## beta-Si3N4 [P63/m], germanium–magnesium complex (Ge_Si–Mg_Si), charge -1, spin 1/2, about Cs symmetry, nucleus: N with 1 Si at 1.73 Å, 1 Ge at 1.82 Å and 1 Mg at 2.00 Å, with the most spin
r2SCAN on HSE06 geometries results
remark: the sign means little, as η is near 1
¹⁴N nuclear quadrupole coupling constant: 4.16 MHz

## c-BN, boron antisite on the nitrogen site (B_N), charge +1, spin 1/2, about Cs symmetry, nucleus: N with 4 B at 1.52 to 1.58 Å, 2.64 Å from the atom with the most spin, mean of 2 alike
HSE06 results
remark: the ground state is unsure; the sign means little, as η is near 1
¹⁴N nuclear quadrupole coupling constant: 0.25 MHz
quadrupolar asymmetry parameter ηQ: 0.91

## wurtzite AlN, titanium on the aluminum site (Ti_Al), charge 0, spin 1/2, about Cs symmetry, nucleus: N with 3 Al at 1.87 to 1.88 Å and 1 Ti at 2.06 Å, 2.06 Å from the atom with the most spin
r2SCAN on HSE06 geometries results
¹⁴N nuclear quadrupole coupling constant: 0.37 MHz
local spin population from Voronoi analysis: 0.029 electrons

## wurtzite GaN [P63mc], manganese–phosphorus complex (Mn_Ga–P_N), charge +2, spin 1, about C3v symmetry, nucleus: N with 1 Mn at 1.80 Å and 3 Ga at 2.02 to 2.04 Å, 1.8 Å from the atom with the most spin, mean of 3 alike
r2SCAN on HSE06 geometries results
¹⁴N nuclear quadrupole coupling constant: 0.52 MHz
local spin population from Voronoi analysis: -0.030 electrons

## sinoite (Si2N2O), aluminum–boron complex (Al_Si–B_Si), charge 0, spin 1, about C1 symmetry, nucleus: N with 1 B at 1.58 Å, 1 Si at 1.77 Å and 1 Al at 1.93 Å, with the most spin
r2SCAN on HSE06 geometries results
¹⁴N nuclear quadrupole coupling constant: 4.32 MHz
local spin population from Voronoi analysis: 0.784 electrons